Simulation summary

CuSbSnS4 [Imma], neutral Cu interstitial, 28-atom cell, from the pure elements by DFT (PBEsol) → E_form 0.34 eV
nickel diselenite [No. 15], neutral O monovacancy (site 2 of 3), 32 atoms per supercell, pure elements as reference by hybrid DFT (HSE06) → E_form 2.72 eV